Relaxed structures from a DFT study of As on N's site next to Mg on Ga's site in GaN (P63mc)

They can include metastable forms, forms that only their symmetry keeps from distorting, and reference structures, such as a clean host or a free molecule. Many lattices were held, and may come from another functional. Learned potentials proposed many of the starting structures, and made any amorphous part.

A supercell with the defect (1 As, 77 Ga, 1 Mg and 77 N atoms, net moment 1 μB), relaxed in HSE06:
156
Lattice="11.1438 -2.7574 5.1846 -1.592 -8.2721 10.3692 6.3679 -5.5148 -10.3692" pbc="T T T"
N 7.957 -6.424 -8.396
Ga 6.355 -7.353 -7.795
N 6.35 -7.359 -5.851
N 4.748 -4.61 -5.851
N 9.578 -7.373 -5.846
N 12.735 -7.351 -5.816
Ga 6.373 -9.182 -5.18
Ga 7.965 -6.52 -5.23
Ga 4.774 -6.435 -5.185
Ga 11.144 -6.433 -5.178
N 15.909 -9.199 -3.25
N 7.96 -6.589 -3.301
Mg 7.96 -4.593 -3.275
N 6.23 -3.601 -3.302
N 6.353 -9.218 -3.231
N 9.569 -9.225 -3.231
N 12.74 -9.193 -3.241
N 4.775 -6.433 -3.23
N 11.14 -6.433 -3.226
N 3.144 -3.673 -3.235
Ga 4.769 -10.119 -2.59
Ga 7.958 -10.11 -2.595
Ga 11.158 -10.126 -2.599
Ga 14.324 -10.114 -2.595
Ga 6.369 -7.372 -2.602
Ga 9.548 -7.378 -2.601
Ga 12.73 -7.355 -2.595
Ga 15.903 -7.366 -2.61
Ga 4.752 -4.582 -2.604
As 7.961 -4.6 -0.75
N 6.358 -12.868 -0.631
N 4.747 -10.15 -0.637
N 7.955 -10.121 -0.634
N 11.175 -10.145 -0.647
N 14.33 -10.111 -0.642
N 3.176 -7.357 -0.641
N 6.311 -7.445 -0.643
N 9.6 -7.45 -0.641
N 12.732 -7.359 -0.642
N 4.663 -4.594 -0.643
N 11.257 -4.594 -0.638
N 3.163 -1.83 -0.632
Ga 4.764 -11.971 0.017
Ga 11.159 -11.967 -0.006
Ga 7.941 -11.946 0.013
Ga 14.33 -11.946 -0.002
Ga 6.331 -9.256 -0.003
Ga 9.589 -9.263 -0.004
Ga 12.742 -9.195 -0.004
Ga 4.769 -6.436 -0.003
Ga 11.142 -6.437 -0.004
Ga 14.316 -6.437 -0.001
Ga 3.102 -3.674 -0.002
Ga 1.579 -0.91 0.013
Ga 7.956 -6.738 0.054
Ga 6.104 -3.53 0.055
N 9.546 -14.701 1.947
N 11.149 -11.956 1.946
N 3.194 -9.188 1.944
N 6.366 -9.201 1.946
N 9.562 -9.207 1.949
N 3.169 -3.678 1.95
N 4.776 -11.96 1.976
N 7.951 -11.953 1.974
N 14.327 -11.951 1.953
N 12.733 -9.197 1.951
N 7.953 -6.48 1.98
N 1.598 -6.428 1.951
N 4.776 -6.434 1.952
N 11.127 -6.433 1.951
N 6.328 -3.658 1.981
N 9.584 -3.662 1.985
Ga 7.955 -4.601 2.542
Ga 6.366 -12.868 2.638
Ga 9.559 -12.868 2.581
Ga 12.738 -12.87 2.588
Ga 4.774 -10.107 2.581
Ga 7.962 -10.103 2.581
Ga 11.151 -10.123 2.594
Ga 14.329 -10.11 2.59
Ga 3.181 -7.353 2.588
Ga 6.345 -7.372 2.61
Ga 9.562 -7.373 2.606
Ga 12.717 -7.359 2.584
Ga 1.582 -4.594 2.596
Ga 4.75 -4.607 2.609
Ga 11.166 -4.605 2.61
Ga 3.188 -1.844 2.58
Ga 6.361 -1.818 2.609
N 9.583 -12.879 4.523
N 12.739 -12.873 4.539
N 1.64 -10.116 4.543
N 4.784 -10.083 4.523
N 7.972 -10.081 4.523
N 11.143 -10.117 4.545
N 9.543 -7.352 4.548
N 12.687 -7.362 4.537
N 3.188 -7.344 4.542
N 1.595 -4.587 4.547
N 7.952 -4.602 4.509
N 14.318 -15.631 4.558
N 6.371 -12.864 4.638
N 6.361 -7.36 4.554
N 4.777 -4.606 4.552
N 11.142 -4.597 4.557
Ga 4.695 -11.905 5.138
Ga 8.043 -11.903 5.141
Ga 12.731 -14.703 5.188
Ga 11.16 -11.951 5.188
Ga 14.323 -11.951 5.178
Ga 3.202 -9.176 5.192
Ga 6.377 -9.197 5.192
Ga 9.563 -9.183 5.191
Ga 12.731 -9.195 5.182
Ga 1.604 -6.422 5.186
Ga 4.777 -6.44 5.193
Ga 7.951 -6.433 5.174
Ga 11.122 -6.435 5.188
Ga 3.192 -3.687 5.192
Ga 6.37 -3.68 5.173
Ga 9.536 -3.687 5.167
N 12.731 -14.705 7.135
N 8.099 -11.874 7.07
N 11.183 -11.946 7.136
N 3.169 -9.162 7.141
N 6.374 -9.203 7.145
N 9.576 -9.163 7.137
N 1.587 -6.429 7.138
N 4.783 -6.448 7.141
N 7.957 -6.433 7.13
N 11.145 -6.427 7.133
Ga 9.576 -12.854 7.77
Ga 12.755 -12.869 7.776
Ga 1.594 -10.109 7.777
Ga 4.757 -10.104 7.769
Ga 7.988 -10.106 7.771
Ga 11.151 -10.108 7.773
Ga 6.374 -7.365 7.776
Ga 0.002 -7.35 7.782
Ga 3.176 -7.338 7.779
Ga 9.555 -7.339 7.773
N 11.164 -10.1 9.731
N 4.721 -10.022 9.729
N 8.021 -10.026 9.732
N 6.379 -7.363 9.729
N 3.165 -7.316 9.733
N 9.566 -7.319 9.724
Ga 11.225 -11.94 10.373
Ga 8.225 -11.804 10.429
Ga 6.374 -9.198 10.369
Ga 3.141 -9.134 10.366
Ga 9.598 -9.133 10.372
N 11.15 -11.943 12.328
N 6.368 -9.198 12.325
N 9.554 -9.194 12.326
Ga 7.963 -10.093 12.981
